Calculations on C40 VSi2 with r²SCAN-L yield a magnetization M of 0.0 Bohr magnetons per atom. With HSEsol, we obtain for Cu2CeSi2 (I4/mmm, No. 139) a magnetization M of 0.2 Bohr magnetons per atom. Calculations on zircon-type VGdO4 with vdW-DF2 (remark: in its own antiferromagnetic order) yield a magnetization M of 0.0 Bohr magnetons per atom. With vdW-DF-cx, we obtain for hexagonal MnAs (remark: in its own antiferromagnetic order) a magnetization M of 0.0 Bohr magnetons per atom. Measurements on it find a saturation moment per atom of 1.7 μB (NiAs type).